{"compound": "a 3-atom Nb cluster on bare NiAl(110)", "system": "unreacted with the surface", "method": "RPBE", "remark": "the same calculation in r2SCAN+rVV10 missed its lab check", "relative energy of the upright or heaped isomer with respect to the flat-lying isomer [eV]": 1.78}
{"compound": "a 5-atom Mg cluster on Ta(110)", "system": "unreacted with the surface", "method": "GGA-PBEsol", "remark": "the same calculation in r2SCAN+rVV10 missed its lab check", "relative energy of the upright or heaped isomer with respect to the flat-lying isomer [eV]": 0.97}